Simulation summary

1. RuTi (Pm-3m), Ge migration by the vacancy mechanism, on Ru's site, paired with a vacancy of Ru, rich limits set by the pure elements or spontaneous vacancies, ignoring other compounds: r²SCAN (remark: this method missed its lab check; an upper bound; diffusion in real samples may be far faster) activation energy of diffusion with equilibrium vacancies (Ru-rich) 6.96 eV, activation energy of diffusion with equilibrium vacancies (Ti-rich) 5.26 eV
2. ordered Hf₀.₅Zr₀.₅O₂ (Pc, monoclinic), O-site vacancy complexed with Zr-site Y, ordered alloy, lowest-energy configuration for each charge state: DD-r2SCAN (remark: the supercell may bias an open shell's anisotropy; not checked against measurements) slope of the formation energy with tensile biaxial strain in the (001) plane (charge 0) -45 meV/%, slope of the formation energy with tensile strain under uniaxial stress along [100] (charge 0) -9 meV/%
3. Ru(EtCp)2 adsorbed on hydroxylated hexagonal La2O3(0001), with 10.0 OH per nm², 0.83 intact molecules per nm²: HSE06-D3//r2SCAN+rVV10 (remark: not checked against measurements; one of several forms of this termination; the surface is metastable, as it has a lower form) adsorption energy (negative if bound) -1.24 eV
4. Sn substituting for Ni at the Σ3 (111)[11̄0] symmetric tilt grain boundary in NiAl with the CsCl structure, 1 solute atom per 0.57 nm²: r²SCAN (remark: not checked against measurements) segregation energy from a substitutional site in bulk NiAl (negative if bound) (most stable site) -1.37 eV
5. amorphous indium gallium zinc oxide with an atomic ratio of In:Ga:Zn = 1:4:1, O atom (bonded to 1 In and 2 Ga; 3.48 Å from the defect) at an O vacancy (charge +2; the missing O was bonded to 2 Ga and 1 Zn; nearest metals Ga at 2.0 Å, Ga at 2.3 Å, Ga at 2.6 Å, Zn at 2.7 Å and In at 3.4 Å): r²SCAN (remark: not checked against measurements; a learned potential made the glass; includes a lasting rearrangement of the glass; without the cell's charged background, about 0.2 eV higher per unit of positive charge; with the core hole its sign may differ) initial-state O 1s binding-energy shift (relative to its element's mean in the defect-free film) 0.31 eV, initial-state O 1s binding-energy shift (relative to the same atom without the defect) 0.37 eV
6. amorphous indium gallium zinc oxide with an atomic ratio of In:Ga:Zn = 2:1:2, O atom (bonded to 3 In and 1 Zn; 2.82 Å from the defect) at an O vacancy with one H 2.1 Å away (charge -1; as H on metal; the missing O was bonded to 3 In and 1 Zn; the metals nearest to the vacant site are Zn at 1.7 Å, In at 1.7 Å, In at 2.1 Å, In at 2.6 Å and Zn at 3.6 Å): r²SCAN (remark: not checked against measurements; a learned potential made the glass; it may ionize in a larger cell; metals trap two of the electrons, and in HSE06 such forms are almost never as stable as charge +1; without the cell's charged background, about 0.2 eV higher per unit of positive charge; with the core hole its sign may differ) initial-state O 1s binding-energy shift (relative to its element's mean in the defect-free film) 0.01 eV, initial-state O 1s binding-energy shift (relative to the same atom without the defect) 0.36 eV
7. gaseous Ti(C5Me5)(OMe)3, name: trimethoxo(pentamethylcyclopentadienyl)titanium: binary-encounter-Bethe (BEB) theory on G0W0 levels//ωB97X-D3(BJ) (remark: not checked against measurements) total electron-impact ionization cross section at 8 eV 0.0128 Å², total electron-impact ionization cross section at 10 eV 0.864 Å², total electron-impact ionization cross section at 12 eV 2.64 Å², total electron-impact ionization cross section at 15 eV 6.89 Å², total electron-impact ionization cross section at 20 eV 17.0 Å², total electron-impact ionization cross section at 30 eV 31.4 Å²
8. bulk GaSb (F-43m) in which Cd substitutes for 6.25% of the Ga (N_Cd = 1.1×10²¹ cm⁻³), periodic impurity array (q = 0), undoped r2SCAN+rVV10 latt. params., w/o SOC: LAK on r2SCAN geometries (remark: not checked against measurements) Fermi level below the valence band edge (undoped host with as many holes in jellium) 0.387 eV
9. InAl3As4 (P-43m), vanadium (V, which isn't a vacancy) on In's site, an ordered alloy: r²SCAN unpaired electrons (charge +1) 1, unpaired electrons (charge 0) 2, unpaired electrons (charge -1) 3, local moment on the V atom (charge +1, in its PAW sphere) 1.29 μB, local moment on the V atom (charge 0, in its PAW sphere) 1.97 μB, local moment on the V atom (charge -1, in its PAW sphere) 2.43 μB
10. bare W(110), Ta atom (bonded to 5 Cl, and to 3 W of the surface) of intact adsorbed TaCl5, coverage 0.88 per nm²: r2SCAN ΔSCF on r2SCAN+rVV10 geometries (remark: not checked against measurements; partly dissociated, with a bond stretched by over 18%; at best metastable, as a reacted form is lower; less sure for a transition metal in a compound) core-level Ta 4f7/2 binding-energy shift (relative to Ta bonded to 5 Cl in gaseous TaCl5, after adding the adsorbate-free surface's work function) -5.08 eV, initial-state part of the Ta 4f7/2 shift (relative to Ta bonded to 5 Cl in gaseous TaCl5, after adding the adsorbate-free surface's work function) -1.83 eV, final-state (screening) part of the Ta 4f7/2 shift (relative to Ta bonded to 5 Cl in gaseous TaCl5, after adding the adsorbate-free surface's work function) -3.25 eV
11. amorphous oxide of In and Zn in the atomic ratio 1:2, Zn atom (neighbours O at 1.94, 1.99, 2.01 and 2.41 Å; H at 1.63 Å; nearest metal In at 2.95 Å; 1.63 Å from the defect) at an O vacancy with one H 2.6 Å away (charge -1; as H on metal; the missing O was bonded to 2 In and 1 Zn; the metals nearest to the vacant site are Zn at 1.7 Å, In at 1.7 Å, In at 1.9 Å, In at 3.2 Å and Zn at 3.7 Å): r2SCAN ΔSCF (remark: not checked against measurements; a learned potential made the glass; metals trap two of the electrons, and in HSE06 such forms are almost never as stable as charge +1; without the cell's charged background, about 0.2 eV higher per unit of positive charge) core-level Zn 2p binding-energy shift (relative to its element's mean in the defect-free film) 0.01 eV
12. MgO (Fm-3m), Mn on Mg's site, charge +2, spin 3/2, about Oh symmetry, nucleus: O with 1 Mn at 1.93 Å and 5 Mg at 2.13 to 2.34 Å, 1.93 Å from the atom with the most spin, mean of 6 alike: PBEsol on HSE06 geometries isotropic ¹⁷O hyperfine coupling a -0.48 MHz, axial ¹⁷O hyperfine coupling b (A∥ = a + 2b) 2.94 MHz, quadrupole coupling eQVzz/h of ¹⁷O -4.00 MHz, net spin on the atom (in its Voronoi cell) 0.035 electrons
13. second intermediate species in Si–N bond rupture via HF attack on Si(NH₂)₂(OH)-NHSiH₃ (a molecular model of silicon nitride) in water, no further explicit waters, etchant at 1 mol/L, associative path; at this point: adduct: B3LYP-D4/C-PCM Si-N distance (bond to the leaving group) 2.049 Å, Si-F distance (new bond) 1.666 Å, angle between the new bond and the bond to the leaving group 85 degrees
14. aqueous scission of the gallium–nitrogen bond in Ga(OH)₂(H₂O)-NHGa(OH)₂(H₂O) (a molecular model for GaN) by HF in the presence of H₃O⁺, pathway with the new ligand coordinating to the metal first, 3 additional explicit waters, preformed etchant complex at 1 mol/L: r2SCAN-D4/SMD//B3LYP-D4 (remark: this method missed its lab check; the change with temperature is unreliable; rough, as its top isn't a saddle; the metal has fewer neighbors than in many solids, so may react far more easily than its film; the metal may hold too few waters; ωB97M-V's barriers on metals are below measured ones; forms with a further bridge, which can be much lower, were left out) log10 of the Eyring rate per bond in s⁻¹ (80 °C, 1 mol/L of preassociated etchant) 2.8
15. pristine monoclinic HfO₂(001), F atom (bonded to Si, and to Hf of the surface; F-Si 1.71 Å, F-surface Hf 2.20 Å) of intact adsorbed SiF4, at a coverage of 0.95/nm²: r2SCAN ΔSCF on r2SCAN+rVV10 geometries (remark: its lab check passed, but had no case like this; the surface is metastable, as it has a lower form; at best metastable, as a reacted form is lower; a bond of the surface opens) core-level F 1s binding energy (from the vacuum level of the adsorbate-free surface, calibrated to one measured line) 693.17 eV
16. aqueous oxidation of the Si-B bond of SiH2(OH)-BH3⁻ (a cluster model of boron-doped silicon) by H2SO5, 3 more explicit waters, c(etchant) = 1 mol/L, etchant preassembled, oxidation in multiple steps: ωB97M-V/C-PCM//B3LYP-D4 (remark: this method missed its lab check; in ωB97M-V/SMD it lies below a neighboring minimum, so is no barrier from that side) Gibbs energy of the third transition state relative to the separated reactants (H transfer, 25 °C) -17.5 kJ/mol
17. RhCl(PF₃)₂(ads) → RhCl(PF₃)(ads) + PF₃(ads) on Si-covered Rh(211), initial Si coverage 4.5 atoms nm⁻², slab area 1.78 × 10⁻¹⁴ cm² per cell: harmonic transition-state theory on r2SCAN+rVV10//rev-vdW-DF2 (remark: the same calculation in rev-vdW-DF2 missed its lab check on clean surfaces' barriers; no saddle, as the path falls straight to the products; the slab's lower magnetic state isn't used; may be too fast, as any rise to the separated fragments isn't counted; further bonds break past the saddle) log10 of the reaction probability per collision from the gas (300 °C) 0.0
18. intermediate formed when YCl₃ undergoes gas-phase ligand exchange with AlI₃ to yield YCl₂I and AlClI₂, singlet state, old and new bonds both present: r2SCAN-D4//ωB97X-D3(BJ) (remark: not checked against measurements) enthalpy at 298 K relative to the separated reactants -150.0 kJ/mol
19. VSi₂ (P6₂22, hexagonal), free-standing [0001] nanowire (d = 0.95 nm), wire stoichiometry V₁₂Si₂₄, 36 atoms in the 1D unit cell: r²SCAN share of the bulk's bonds lost in the ideal cut (bonds of up to 2.99 Å) 27 %, share of undercoordinated atoms in the ideal cut 75 %
20. penetration of atomic nitrogen into the aluminum-terminated (110) surface of Al₃Ti, weakest-bound N_ads of 4 per cell (5.7 atoms nm⁻²), starting in the first 2.15 Å below the surface and ending 2.15–5 Å below it, both at minimum-energy sites, coadsorbates staying on the surface: rev-vdW-DF2 (remark: not checked against measurements; a lower route may have been missed) overall barrier (without zero-point energy) 1.08 eV, zero-point correction to the barrier -0.03 eV, rate prefactor (300 °C) 7.8e+12 s⁻¹
21. t-ZrO₂ (101) slab in vacuum (P42/nmc, 6 cation layers), Si-doped, 1 Si for Zr per 91 Å² cell, dopants in the second cation plane, bare, 1 × 2 lateral supercell, indexing cell 3.6 × 3.6 × 5.2 Å: PBEsol on r2SCAN+rVV10 geometries (remark: the same calculation in r2SCAN+rVV10 missed its lab check) segregation energy from the film's middle (negative if favorable) -0.231 eV per Si
22. alpha-quartz SiO2 (P3221), vacancy of Si next to interstitial H, in its lowest form at each charge: HSEsol (remark: the supercell may bias an open shell's anisotropy; depends on the cell's size; not checked against measurements) lowest principal value of the elastic dipole (positive if it expands the crystal) (charge +1, Fermi level at the valence band top) -24.1 eV, middle principal value of the elastic dipole (positive if it expands the crystal) (charge +1, Fermi level at the valence band top) 1.8 eV, highest principal value of the elastic dipole (positive if it expands the crystal) (charge +1, Fermi level at the valence band top) 12.6 eV
23. the reaction ZrF4* → ZrF3* + F* on Si-terminated ZrSi2(021) (axes c < a < b): r2SCAN+rVV10//rev-vdW-DF2 (remark: the same calculation in rev-vdW-DF2 missed its lab check; an earlier saddle may be higher; only an estimate, as no saddle converged) activation barrier from the adsorbed reactant 0.51 eV, energy of the transition state relative to the gas-phase reactant -0.99 eV
24. fluorine interstitial defect in amorphous In-Ga-Zn oxide of metal composition In:Ga:Zn = 2:1:3, site where it relaxes to a fluoride ion in charge state -1, F coordinated to two Zn atoms at 2.06 and 2.06 Å, EF at the CBM, relative to ½F₂: HSE06 (relaxed in HSE06) (remark: a learned potential made the glass; not checked against measurements; one site in one model; includes a lasting rearrangement of the glass) formation energy (charge -1) -3.05 eV
25. Ge, substitutional Si complexed with substitutional N, energetically preferred configuration in each charge state: HSE relaxation volume (charge -1, Fermi level at the valence band top) -24.8 Å³, relaxation volume (charge -1, Fermi level at the conduction band bottom) -33.0 Å³, slope of the formation energy with tensile biaxial strain in the (001) plane (charge -1, Fermi level at the valence band top, minimum over orientations) 128 meV/%, slope of the formation energy with tensile biaxial strain in the (001) plane (charge -1, Fermi level at the valence band top, maximum over orientations) 154 meV/%, slope of the formation energy with tensile strain under uniaxial stress along [110] (charge -1, Fermi level at the valence band top, minimum over orientations) -9 meV/%, slope of the formation energy with tensile strain under uniaxial stress along [110] (charge -1, Fermi level at the valence band top, maximum over orientations) 143 meV/%
26. product complex of the gas-phase ligand exchange SiH(CH3)2(N(CH3)2) + Al(CH3)3 → Si(CH3)3(N(CH3)2) + AlH(CH3)2, calculated as a singlet: PBE0-D3(BJ)//ωB97X-D3(BJ) (remark: not checked against measurements) enthalpy at 298 K relative to the separated reactants -110.4 kJ/mol
27. Ir (Fm-3m), solute Ag on the (111) surface, unreconstructed, with the B step (close-packed, with a triangular microfacet), on the vicinal (332) surface with terraces 12.5 Å wide, one Ag per 8.1 Å of step, with Ag in place of a step-edge Ir atom: GGA-PBEsol (remark: converged only to about 0.04 eV) change in the work function from the clean surface's -0.07 eV
28. pre-reaction complex of the gas-phase insertion Nb(CH₃)₃Cl₂ + SiF₂ → Nb(SiF₂CH₃)(CH₃)₂Cl₂, calculated as a singlet: ωB97X-D3(BJ) Nb-C distance (bond that the reaction breaks) 2.13 Å, Nb-C Mayer bond order (bond that the reaction breaks) 1.15, Nb-Si distance (bond that the reaction forms) 3.87 Å, Nb-Si Mayer bond order (bond that the reaction forms) 0.05, Si-C distance (bond that the reaction forms) 3.80 Å, Si-C Mayer bond order (bond that the reaction forms) 0.00
29. Ti₅Si₃ (P6₃/mcm, hexagonal), Cr diffusion by exchange with a vacancy, substitutional on the Ti site, paired with V_Ti: r²SCAN magnetic moment of Cr (in the lowest state) 0 μB, relaxation volume (in the lowest state) -13.2 Å³, shortest Cr-Ti distance (in the lowest state) 2.50 Å, shortest Cr-Si distance (in the lowest state) 2.53 Å
30. cubic In₂O₃, In-site Ti complexed with O-site N, charge +3, spin 1/2, on the In site with 6 O at a mean 2.19 Å, about C1 symmetry, nucleus: Ti with 5 O at 1.94 to 2.00 Å and 1 N at 1.97 Å, part of the defect, 1.97 Å from the atom with the most spin: PBEsol on HSE06 geometries net spin on the atom (in its Voronoi cell) -0.006 electrons
31. alpha-Al₂O₃, interstitial Ru, charge -1, spin 1/2, about C1 symmetry, nucleus: O with 3 Al at 1.86 to 2.01 Å and 1 Ru at 2.01 Å, 2.01 Å from the atom with the most spin: r2SCAN on HSE06 geometries (remark: this charge is never the stable one; the sign means little, as η is near 1) quadrupole coupling eQVzz/h of ¹⁷O -3.71 MHz
32. Na₂Si₂O₅ in the amorphous state, one Ar atom, at the minimum-energy site of one simulation cell, centre 2.26 Å from the closest atom of the guest-free glass, closest contact Ar···Na = 2.73 Å: rev-vdW-DF2 on r2SCAN+rVV10 geometries (remark: not checked against measurements; a learned potential made the glass; bonds of the glass change) solution energy (from the free gas, negative if bound) 0.21 eV